heavily N-doped Si3Ge (P-4m2) with 0.694% substitution on the Si sublattice (2.5×10²⁰ cm⁻³), ordered alloy, periodic array of neutral dopants, site beside 4 Si, at the undoped r2SCAN lattice, site symmetry m, no spin-orbit coupling by DFT (r2SCAN) (remark: not checked against measurements) → calculated Δ(EC − EV) on doping for the host-like band edges 0.016 eV
first transition state in the aqueous oxidation of the Si-Ge bond of SiH2(OH)-GeH3 (a cluster model of SiGe) by H2O2 with HF, 3 further explicit waters, etchant at 1 mol/L, its parts already together, multistep oxidation; at this point: Si-O forms and 5 H transfers by B3LYP-D4/C-PCM → Si–Ge distance to the leaving group 2.394 Å, magnitude of the imaginary wavenumber 379 cm⁻¹, forming Si–O bond distance 2.271 Å, ∠(forming bond, bond to LG) 88 degrees
third transition state in the aqueous oxidation of the Si-B bond of SiH2(OH)-BH3⁻ (a cluster model of boron-doped silicon) by H2SO5, 3 further explicit waters, etchant at 1 mol/L, its parts already together, multistep oxidation; at this point: H transfer by ωB97M-V/SMD//B3LYP-D4 → Si-B WBO (bond to leaving group) 0.35, intrinsic atomic orbital (IAO) charge on the Si center 1.24 e, IAO partial charge of the leaving boron atom -0.35 e
polar orthorhombic Hf0.5Zr0.5O2 (space group 29) with a cation-site Ce fraction of 12.5%, (001) film at 0% biaxial strain, one quasi-random Hf14Zr14Ce4O64 cell, uniform polarization reversal with the polar and spacer layers swapping roles by HSE06 on r2SCAN+rVV10 geometries → calculated energy band gap (at the transition state) 4.05 eV
clean a-Al2O3 surface, etch step COF2(g) → COF (on 1 Al and 1 O) + F (on 1 Al), with the surface's O-Al parted (COF2 breaking its C-F bond), 1.11 nm² cell by r2SCAN+rVV10 (remark: one patch of a glass that a learned potential made; the adsorbed state is a chemically bound adduct; the path starts from an adduct) → zero-point energy correction to the adsorption energy prior to reaction 0.06 eV
fluorinated (-111) face of monoclinic-phase HfO2 carrying 18.3 fluorine atoms per square nanometer, surface Hf atom (bonded to 4 F and 4 O; 2.2 Å below the adsorbate-free surface's top heavy atom; one of 2 alike) beside intact adsorbed benzotriazole, coverage 0.76 per nm² by r2SCAN+rVV10 (remark: the surface is metastable, as it has a lower form; a bond of the surface opens) → shortest Hf-F bond distance 1.91 Å, largest bond length d(Hf–F) 2.26 Å, shortest Hf-O bond distance 2.10 Å, largest bond length d(Hf–O) 2.30 Å
P replacing Ti at the bilayer graphene/C54 TiSi2(001) coincidence interface, one solute atom per 0.59 nm², matched at 1:4 surface cells, rotated by 0.1°, graphene strained by -2.8% and -3.4%, with a the shortest axis and c the longest by r2SCAN+rVV10 (remark: not checked against measurements; an idealized interface, with no sites tried inside the graphene; may depend strongly on the coverage; the fracture surfaces are metastable) → free-surface segregation energy (substitutional, bulk TiSi2 reference, solute on the TiSi2 fracture face, negative = binding) -3.85 eV
zinc-blende aluminium arsenide, interstitial F (F_i), charge -1 by r2SCAN + T-matrix (remark: not checked against measurements; the defect's scattering is probably a little low; a charged defect's resonance can depend on the cell's size) → lowest resonant phonon-scattering frequency, sharp or broad, from the scattering phase shifts 2.3 THz
reaction Rh(cod)(Cp)* → Rh(Cp)* + cod* on Rh(211) precovered with 11.2 H per nm², 1.78 nm² cell, cod: 1,5-cyclooctadiene by harmonic transition-state theory on optB88-vdW//rev-vdW-DF2 (remark: the same calculation in rev-vdW-DF2 missed its lab check on clean surfaces' barriers; an adsorbate's ring lies on the surface, and has nearly left its metal; DFT didn't follow the whole path; may be too fast, as any rise to the separated fragments isn't counted) → log10 kf(200 °C) in s⁻¹ -6.1, log10 kf(300 °C) in s⁻¹ -2.7, log10 kf(400 °C) in s⁻¹ -0.3
heavily S-doped GaAlAs2 (P-4m2) with 1.56% substitution on the As sublattice (3.4×10²⁰ cm⁻³), ordered alloy, periodic array of neutral dopants, at the undoped r2SCAN lattice, no spin-orbit coupling by DFT (r2SCAN) (remark: not checked against measurements) → number of free electrons per dopant atom 1
Ru(0001), with a quarter layer of O in hcp hollows (2×2), surface Ru atom (bonded to 9 Ru, and to F of the adsorbate; 1.2 Å below the adsorbate-free surface's top heavy atom) beside intact adsorbed CH3F, coverage 0.99 per nm² by r2SCAN ΔSCF on r2SCAN+rVV10 geometries (remark: its lab check passed, but had no case like this) → Ru 3d5/2 core-level binding energy (CLBE, Fermi-level reference, aligned to one measured peak) 279.61 eV, ΔBE(Ru 3d5/2) vs. the substrate peak -0.38 eV, initial-state Ru 3d5/2 chemical shift referenced to the substrate signal -0.32 eV, Ru 3d5/2 XPS shift due to final-state effects, measured from the substrate's own peak -0.06 eV
(110)-oriented SrTiO3/SrZrO3 perovskite superlattice, 2 and 2 cation planes in turn, stress-free, space group Pc, pseudocubic axes a ≤ b by DFT (LDA) (remark: not checked against measurements; the cell is polar, so this may be a frozen ferroelectric's response; omits the quantum motion that keeps real SrTiO3 non-polar) → ionic polarization calculated from formal charges 11.5 μC cm⁻²
Ti–O bond cleavage in Ti(OH)3-OTi(OH)3 (a cluster model of TiO2) by HBr in aqueous solution, 3 further explicit waters, etchant at 1 mol/L, its parts already together, a path on which the metal first binds the new group by LC-ωPBE-D3(BJ)/SMD//B3LYP-D4 (remark: this method missed its lab check; includes the metal's uptake of water; the metal may hold too few waters; forms with a further bridge, which can be much lower, were left out) → Gibbs energy change ΔG for forming the prereaction complex from the separated reactants at 25 °C -30.5 kJ mol⁻¹, ΔG_TS1 relative to the sum of the isolated reactants (Ti–Br bond making, T = 25 °C) 9.2 kJ mol⁻¹, Gibbs free energy change from the separated reactants to the bond-intact intermediate bearing a new non-water ligand on the metal center at 25 °C -8.1 kJ mol⁻¹, G(product complex) − G(separated reactants) at 25 °C 10.3 kJ mol⁻¹
amorphous In-Ga-Zn oxide (In:Ga:Zn = 2:3:1), Ga atom (bonded to 5 O at 1.86 to 2.12 Å), defect-free, quenched sample 8 by HSE06 on r2SCAN geometries (remark: such values missed their lab check; a learned potential made the glass) → ⁷¹Ga NMR quadrupolar coupling parameter C_Q 22.9 MHz
wurtzite aluminium nitride, Al antisite on the N site (Al_N), net spin 1 μB at charge -1 and 0 μB at charge -2 by HSE06 + one-dimensional multiphonon theory (remark: other routes probably dominate; depends on where the coupling is taken; such values missed their lab check badly, and real capture can be far faster) → direct multiphonon electron capture cross-section at 300 K, charge state -1 9.6e-21 cm², direct multiphonon electron capture cross-section at 150 K, charge state -1 2.1e-21 cm², direct multiphonon electron capture cross-section at 450 K, charge state -1 1.9e-20 cm², nonradiative electron capture coefficient at 300 K, direct multiphonon emission, for a center initially in charge state -1 2e-13 cm³/s, thermal activation energy of σn near 300 K, electron capture at q = -1 0.05 eV
Si-N bond breaking by H2O (NH3-assisted, aqueous, Si3N4 cluster model Si(OH)2F-NHSiH3), 3 further explicit waters, etchant at 1 mol/L, associative path by ωB97M-V/SMD//B3LYP-D4 (remark: this method missed its lab check) → Gibbs energy change ΔG for forming the prereaction complex from the separated reactants at 25 °C 10.0 kJ mol⁻¹, Gibbs energy of activation for TS1 measured from the separated reactants (Si-O formation and H transfer, 25 °C) 36.4 kJ mol⁻¹, G_rel of the 1st intermediate (adduct, T = 25 °C, referenced to separated reactants) 12.1 kJ mol⁻¹, Gibbs free energy of the second transition state (H transfer) relative to the separated reactants at 25 °C 26.8 kJ mol⁻¹, relative free energy at 25 °C of the adduct formed as the second intermediate, with the sum of the isolated reactants set to zero 7.0 kJ mol⁻¹, Gibbs free energy of TS3 (Si-N bond cleavage) relative to the separated reactants at 25 °C 13.3 kJ mol⁻¹